low-density amorphous InGaZnO₄ (5.24 g/cm³), Ga atom (bonded to 4 O; 3.57 Å from the defect) at an O vacancy holding one H (charge +1; as H on metal; the missing O was bonded to 1 Ga and 2 Zn; nearest metals Ga at 1.6 Å, Zn at 2.0 Å, Zn at 2.1 Å, Zn at 3.4 Å and Ga at 3.6 Å)
functional: LAK on r2SCAN geometries
remark: such values missed their lab check; a learned potential made the glass; the sign means little, as η is near 1
⁷¹Ga quadrupole coupling C_Q (eQV_zz/h): 22.1 MHz